F/SiO2(0001) (α-quartz, F coverage 9.7 nm⁻²), etch step (*O)2SiF2 + HF(g) + H2O(g) → (*O)SiF3 + *OH + H2O(g) (HF breaking the Si-O back bond, with H2O as the proton's relay), 1.44 nm² surface cell | RPBE//r2SCAN+rVV10 (remark: r2SCAN+rVV10 missed its lab check on barriers; a barrierless path may exist; the saddle may be that of another motion) | activation barrier (from the adsorbed state): 1.23 eV | transition-state energy (relative to the separated reactants): 0.99 eV | reverse barrier (from the adsorbed products): 0.86 eV